When Ga₃AlAs₂Sb₂ in No. 156 is calculated with r2SCAN+SOC, the formation energy from the elements is -0.34 eV per atom. When ZrTa₂Rh₉ in No. 164 is calculated with r2SCAN+SOC, the DOS within ~0.4 eV of E_F is 0.634 states/eV per atom and the excess enthalpy over a mechanical mixture of Pm3̄m TaRh₃ and Pm3̄m ZrRh₃ is -5.357 meV per atom. We ran SOGGA on Ni₂Ge₃O₈ in No. 12 and found that its magnetization M is 0.31 μB/atom. We ran HSE on In₅NAs₃Sb in No. 160 (at 1 GPa) and found that its DOS within ~0.2 eV of E_F is 0.071 states/eV per atom. We ran r²SCAN on TiMoCAs in No. 186 and found that its atomic volume is 13.2 A^3/atom. When Sn3SiGe4 in Pm is calculated with PET-OMat-S (machine-learned potential), the highest Γ-point phonon frequency of the simulation cell is 342.1 cm⁻¹ and the excess enthalpy over a mechanical mixture of Pmna SnGe and Pmna SiGe is 28.93 meV per atom. When Ag₂CrInO₄ in No. 12 is calculated with GW (G0W0@r2SCAN) (remark: not the ground state), the computed band gap is 1.72 eV. When Hf₂ZrPd₃Zn₆ in No. 44 is calculated with r2SCAN+rVV10, the computed band gap is 0.00 eV.